TaN(100) (cubic, clean, distorted), surface Ta atom (bonded to 5 N, and to N of the adsorbate; 0.7 Å below the adsorbate-free surface's top heavy atom) beside intact adsorbed trisilylamine, coverage = 0.65/nm2 by RPBE ΔSCF on r²SCAN+rVV10 geometries (remark: its lab check passed, but had no case like this; the thin slab distorts; the surface is metastable, as it has a lower form; the slab is probably too thin, so it may be 0.4 eV off; at best metastable, as a reacted form is lower; a bond of the surface opens) => ΔE_B(Ta 4f7/2) relative to the substrate line -0.27 eV